Calculated properties

| formula | system | functional | remark | net growth per cycle of ruthenium at a deposition temperature of 100 °C [atoms/nm²] | net growth per cycle of ruthenium at a deposition temperature of 200 °C [atoms/nm²] | net growth per cycle of ruthenium at a deposition temperature of 300 °C [atoms/nm²] | net growth per cycle of ruthenium at a deposition temperature of 400 °C [atoms/nm²] |
|---|---|---|---|---|---|---|---|
| thermal ALD of Ru on Ru(101̄1) using Ru(cymene)(chd) followed by O₂ and then H₂ | doses: 10 Pa for 2 s then 100 Pa for 10 s then 100 Pa for 10 s, with 5 s purges, chd: 1,3-cyclohexadiene, cymene: p-cymene | a mean-field microkinetic model on rev-vdW-DF2 (worse than guessing on published processes) | this model missed its lab check; the model has no sink for the precursor's carbon, so any that stays limits growth; saturation is unsure, as dense layers rebuild the surface; self-limited growth | 0.69 | 0.86 | 1.0 | 0.84 |